Formula	Space group	System	Method	Remark	Result
Zr3GeO8	I-42m	+0.75% shear strain between [001] and [110]	DFT-r2SCAN	-	softest optical mode frequency at q = 0 (negative if unstable) 133.5 cm^-1; ε_∞ (isotropic average) 4.784; mean long-wavelength refractive index 2.187
tetragonal NbPd₂Al	No. 123	at 4 GPa	DFT-PBEsol	-	softest optical mode frequency at q = 0 (negative if unstable) 121.5 cm^-1
KCuCl2	I-42d	-0.75% biaxial strain in the (001) plane	DFT-r2SCAN	-	softest optical mode frequency at q = 0 (negative if unstable) 45.41 cm^-1; ε_∞ (isotropic average) 3.130; mean long-wavelength refractive index 1.769
YAuO2	R-3m	-	DFT-r2SCAN	-	softest optical mode frequency at q = 0 (negative if unstable) 95.98 cm^-1; ε_∞ (isotropic average) 5.121; mean long-wavelength refractive index 2.263; signed birefringence (n_ε − n_ω) -0.108
Ca2MgSbAs	Cmc21	-	DFT-r2SCAN	-	softest optical mode frequency at q = 0 (negative if unstable) 73.59 cm^-1; mean phonon thermal conductivity κ_ph at a temperature of 300 K 1.562 W/m-K; mean κ_lat of the monoisotopic crystal at T = 300 K 1.579 W/m-K
monoclinic K₂CaIBr₃	No. 8	+3% uniaxial strain parallel to [010]	DFT-r2SCAN	-	softest optical mode frequency at q = 0 (negative if unstable) 42.60 cm^-1; ε_∞ (isotropic average) 2.874; mean long-wavelength refractive index 1.695
BaSrSn	F-43m	-	DFT-r2SCAN	-	softest optical mode frequency at q = 0 (negative if unstable) 94.69 cm^-1; mean phonon thermal conductivity κ_ph at a temperature of 300 K 2.213 W/m-K; mean κ_lat of the monoisotopic crystal at T = 300 K 2.233 W/m-K
inverse Heusler Mn₂RuSn	No. 216	(111) biaxial strain, ε = -1.5%	DFT-PBEsol	doubtful	softest optical mode frequency at q = 0 (negative if unstable) 203.4 cm^-1
orthorhombic Sr₂Ru₄Si₂AsP	No. 38	uniaxial [010] strain of -3%, laterally clamped	MACE-MPA-0 (machine-learned potential)	-	softest optical mode frequency at q = 0 (negative if unstable) 96.47 cm^-1
orthorhombic TiO₂ (titanium dioxide)	No. 31	with the lattice vectors of HfO₂	DFT-PBEsol	doubtful	softest optical mode frequency at q = 0 (negative if unstable) -158.8 cm^-1
NiAgIn4	P4/mmm	-	DFT-r2SCAN	-	softest optical mode frequency at q = 0 (negative if unstable) 71.35 cm^-1
cubic Sr₄Ag	No. 221	-	DFT-HSE06	-	softest optical mode frequency at q = 0 (negative if unstable) 38.76 cm^-1
orthorhombic MnGa	No. 63	-	HISS	-	softest optical mode frequency at q = 0 (negative if unstable) 80.45 cm^-1
cubic BaSrPdAg	No. 216	-	HISS	-	softest optical mode frequency at q = 0 (negative if unstable) 41.37 cm^-1
orthorhombic LaYGe₂	No. 38	-	DFT-PBEsol	-	softest optical mode frequency at q = 0 (negative if unstable) 105.4 cm^-1; EPC constant λ 0.368; electronic mean free path at T = 300 K 4.548 nm
monoclinic SrCa₃Ge₄	No. 8	-2% uniaxial strain parallel to [100]	DFT-PBEsol	-	softest optical mode frequency at q = 0 (negative if unstable) 91.37 cm^-1
WInO4	Cmmm	-	DFT-HSE06	-	softest optical mode frequency at q = 0 (negative if unstable) 97.63 cm^-1
HfSi4C5	Cm	on the lattice of GeSi4C5	PET-OMat-S (machine-learned potential)	doubtful: a control may not isolate what it is meant to, or may not be quite as described	softest optical mode frequency at q = 0 (negative if unstable) -420.3 cm^-1
monoclinic CdBr₃	No. 5	-	DFT-r2SCAN	doubtful: it relaxed to a cell whose proportions differ from the given one's by over 8%	softest optical mode frequency at q = 0 (negative if unstable) 31.39 cm^-1
Nb3B4	Immm	-	DFT-PBEsol	-	softest optical mode frequency at q = 0 (negative if unstable) 199.8 cm^-1
hexagonal SrCuGe	No. 194	(112̄0) biaxial strain, ε = -0.8%	DFT-HSE06	-	softest optical mode frequency at q = 0 (negative if unstable) 68.46 cm^-1
3R-LaCuO₂	-	(0001) biaxial strain, ε = +1.2%	DFT-HSE06	-	softest optical mode frequency at q = 0 (negative if unstable) 113.4 cm^-1
monoclinic CaAs₂	No. 11	-	PET-OMAD-S (machine-learned potential)	-	softest optical mode frequency at q = 0 (negative if unstable) 69.74 cm^-1
Mg2HgZn2Se5	R3m	+3% uniaxial strain along [11-20], other dimensions held	PET-OMat-S+D3(BJ) (machine-learned potential)	-	softest optical mode frequency at q = 0 (negative if unstable) 21.31 cm^-1